fluorinated m-HfO2(-111), F areal density 18.3 × 10¹⁴ cm⁻², reaction Hf* + 4 F* + CF3COOH(g) → Hf vacancy + HfF3(CF3COO)(g) + HF(g) at a top Hf atom (originally bonded to already come out onto the surface, 6.3 Å from its site, and has 6 F), after surface restructuring, in a cell of 1.31 nm² | RPBE//r2SCAN+rVV10 (remark: r2SCAN+rVV10 missed its lab check on which materials etch; the surface has many rebuilt forms, and lower ones may exist; the surface is metastable, as it has a lower form) | total reaction energy per atom removed 1.49 eV